When Co2FeSi6 (P-3m1) is calculated with r2SCAN, from the Fermi surface, the ⟨ωp⟩ is 4.61 eV.

We ran DFT-r2SCAN on LiNi6O7 (R-3) and found that its crystal density is 6.34 g/cm³, its energy relative to the most stable decomposition products is 19 meV atom⁻¹, its E_coh is 4.79 eV per atom and its electronic DOS g(EF) is 0.60 per eV per atom.

We ran r2SCAN+rVV10 on the (001) surface of Ir3GeTe (P4/nmm) and found that its work function φ is 4.09 eV.

When ordered W0.5Mo0.5S2 (Pmma) (temperature: 300) is calculated with Boltzmann equation in r2SCAN+rVV10, the mean phonon thermal conductivity κph at room temperature calculated using r2SCAN with van der Waals corrections is 59.8 W/(m K), the minimum principal component of κph(300 K) from the BTE at the r²SCAN level is 3.09 W/(m K), the highest-to-lowest directional ratio of lattice thermal conductivity κl at room temperature obtained by solving the BTE with r2SCAN force constants is 32.94, the ⟨Γ/ω⟩ (phonon BTE, r2SCAN, 300 K) is 0.20 % and the Wigner coherence term as a fraction of the total lattice thermal conductivity at room temperature (r2SCAN, Boltzmann transport) is 0.00 %.